- freestanding (100)-oriented tetragonal ZrO2 (P42/nmc) thin film with a thickness of 8 cation layers, top and bottom surfaces each with 3 HF added per 37 Å², Miller indices of the 3.6 × 3.6 × 5.2 Å cell: r²SCAN+rVV10 (remark: not checked against measurements; it may have no barrier to the lower form; only metastable) absolute in-plane polar displacement of the cations with respect to the anions at mid-film 0.078 Å, magnitude of the relative cation–anion displacement along the surface normal in the middle of the slab 0.021 Å